Calculations on an ordered monolayer of the sulfonic acid C6H6O3S (R-SO3H → RSO3* + H*, R = phenyl, H* on a surface anion) on Al2O3(0001) (α phase, clean surface) (3.41 molecules/nm², 2 per cell) with optB88-vdW on rev-vdW-DF2 geometries (remark: not checked against measurements) yield a monolayer formation energy per molecule from the uncoated substrate and the vapor (negative values favorable) of -3.38 eV.

With r²SCAN+rVV10, we obtain for PhSH adsorbed on Ru(0001), with a full layer of H in fcc hollows (intact molecule, surface coverage 0.99 nm^-2) a shortest nonbonded S···Ru distance between adsorbate S and surface Ru of 3.59 Å.

With RPBE on r²SCAN+rVV10 geometries, we obtain for a shorted capacitor of polar (Pca21) Hf0.5Zr0.5O2 (111) between Ru(0001) electrodes (6 cation planes thick, ordered alloy, hcp Ru strained to fit the film, abrupt single-domain model, polarization counted from cubic fluorite, with La in place of all the outermost cations and 1/2 O removed for each outermost cation at its top interface) (remark: not checked against measurements; such voltages were far off in lab checks, mostly with the wrong sign) a built-in voltage (ΦBn,top − ΦBn,bottom)/q at D = 0 of 0.47 V.

Calculations on an O atom (bonded to 4 Zn at 1.93 to 2.00 Å) (the higher in coupling of 2 such) in amorphous In-Zn oxide (In:Zn = 1:5) (defect-free, quenched sample 1) with LAK on r²SCAN geometries (remark: such values missed their lab check; a learned potential made the glass; the sign means little, as η is near 1) yield a ¹⁷O C_Q of 1.55 MHz.

With RPBE-D3//r²SCAN+rVV10, we obtain for EtOH adsorbed on fluorinated monoclinic HfO2(001), with 7.6 bridging F per nm² (intact molecule, surface coverage 0.95 nm^-2) (remark: not checked against measurements; one of several forms of this termination; the surface is metastable, as it has a lower form) a ΔE_ads (negative means binding) of -1.26 eV.

Calculations on cleavage of fluorine from surface-bound SiFCH3, with SiCH3 and F both staying adsorbed, on tetragonal MoSi2(112) terminated by silicon with harmonic transition-state theory on RPBE//rev-vdW-DF2 (remark: the surface itself rearranges; a lower minimum than the products' lies just after the saddle) yield a 300 °C reverse rate constant per site at unit coverages, log10(k/s⁻¹) of 3.2.

With DD-PBE0 on HSE06 geometries, we obtain for the C_O defect in monoclinic ZrO2 (charge +1, spin 1/2, on the O site with 3 Zr at a mean 2.09 Å, about C1 symmetry, nucleus: Zr with 6 O at 2.08 to 2.26 Å and 1 C at 2.29 Å, 2.29 Å from the atom with the most spin) (remark: this charge is never the stable one; the isotropic part is numerically unsure by about 3 MHz; the isotropic part lacks core polarization) a ⁹¹Zr Fermi contact term A_iso of -8.06 MHz.

With r²SCAN+rVV10, we obtain for a single Na atom on unsupported monolayer hexagonal BN with one B vacancy at 4% equibiaxial tensile strain (adsorption site, 71-atom periodic sheet) a highest occupied level relative to vacuum on the atom side of -5.44 eV and an E_LUMO vs. vacuum level on the side with the atom of -4.02 eV.

With r²SCAN on r²SCAN+rVV10 geometries, we obtain for an F atom (bonded to Mo; F-Mo 1.86 Å) of intact adsorbed MoF6 on bare Co(0001) (coverage 1.19 per nm²) (remark: at best metastable, as a reacted form is lower) an initial-state Bader charge of F (no core hole) of -0.58 e.

Calculations on interstitial Ta in diamond cubic Si (Fd-3m) (in its lowest form at each charge) with HSE06 hybrid DFT yield a charge-state +2 relaxation volume, Fermi level pinned to the valence band edge of 11.4 Å³, a charge-state +2 relaxation volume, Fermi level pinned to the conduction band edge of 5.7 Å³, a linear strain dependence of the formation energy under in-plane biaxial tension on (001), defect charge +2, Fermi level pinned at the valence band edge of -88 meV/% and a rate of change of formation energy with axial tensile strain, stress applied along [110] only, charge +2, electron chemical potential at the valence band maximum of -41 meV/%.

With r²SCAN with a full core hole, we obtain for a hydroxyl's O at interstitial H (charge +1) in a-Ga2O3 (remark: such values missed their lab check; a learned potential made the glass; some sites include a lasting rearrangement of the glass) a center of gravity of the O K-edge absorption spectrum between 528 and 548 eV (broadened by 1 eV, calibrated against the measured peak of ZnO, highest of 16 sites) of 540.06 eV, a dispersion (1 s.d.) of oxygen K-edge X-ray absorption centroids across 16 sites of 0.20 eV, an average defect-induced shift in the oxygen K-edge absorption onset over 16 sites, each referenced to the same atom without the defect of 1.67 eV, a lowest value over 16 sites of the oxygen K-edge X-ray absorption onset shift, referenced to the same atom without the defect of 0.93 eV, an O K-edge XANES onset shift vs. the same atom without the defect (max of 16 sites) of 2.73 eV and an O K-edge NEXAFS onset shift scatter (1σ, N = 16 sites) of 0.45 eV.

Calculations on an In atom (bonded to 6 O at 2.10 to 2.30 Å) in amorphous In-Zn-O with In:Zn = 2:1 (undefected host, quenched structure no. 2) with r2SCAN meta-GGA (remark: such values missed their lab check, which had only other elements; a learned potential made the glass) yield a ¹¹⁵In quadrupolar coupling constant C_Q of -171 MHz and an asymmetry parameter of the nuclear quadrupole interaction of 0.69.

Calculations on the splitting of surface-bound Al(N(CH3)2) into Al and N(CH3)2 adsorbates on an Al3Ti(110) slab terminated by a layer of aluminum with r²SCAN+rVV10//rev-vdW-DF2 (remark: this method puts whole depositions too far uphill) yield a reaction energy E_rxn, non-interacting separate adsorbates of -0.17 eV.

Calculations on polar orthorhombic (Pca21) ZrO2 with Si on 6.25% of the cation sites (ε = +1% (biaxial), (111) film, Zr30Si2O64 SQS supercell, uniform P reversal, oxygen moving across the cation planes via a Pbcm structure) with r²SCAN+rVV10 (remark: this method missed its lab check; the polar phase is strongly distorted; real films switch at far lower fields) yield an intrinsic Ec from the steepest slope of the path (forward) of 19.1 MV/cm and an ideal coercive field from the steepest point of the switching energy profile, backward of 21.8 MV/cm.

Calculations on a Ga atom (with a share of the trapped electrons; neighbours O at 1.87, 1.93 and 2.06 Å; nearest metal In at 2.85 Å; 1.55 Å from the defect) at an O vacancy (charge 0; the missing O was bonded to 2 In, 1 Ga and 1 Zn; nearest metals Ga at 1.5 Å, Zn at 2.2 Å, In at 2.3 Å, In at 2.8 Å and Ga at 3.3 Å) in InGaZnO4 (amorphous, quench rate = 270 K/ps) with r2SCAN meta-GGA (remark: not checked against measurements; a learned potential made the glass; with the core hole its sign may differ) yield an initial-state Ga 1s core-level binding energy shift relative to the Ga average in the defect-free film of 0.23 eV and a ΔEB(Ga 1s, initial state) with respect to the same site in the defect-free cell of 0.07 eV.

Calculations on an overlayer of N atoms on the mixed Si/Ti termination of C54-type TiSi2(131) (axes chosen so that a < b < c) (simulation cell of 1.11 nm² in the surface plane) with harmonic free energies on RPBE//rev-vdW-DF2 (remark: not checked against measurements; rough, and ignores reactions) yield an equilibrium θ under N2 (10 Pa, 200 °C) of 3.6 per nm², an equilibrium θ under N2 (10 Pa, 300 °C) of 3.6 per nm² and an equilibrium θ under N2 (10 Pa, 400 °C) of 3.6 per nm².